First-principles data

Pd2In (C2/m), (110) surface, 11.1 Å film / HSE06 / calculated band gap: 0.00 eV
W3Mo2S7Se3 (Cm) / rVV10 / bulk modulus B: 55 GPa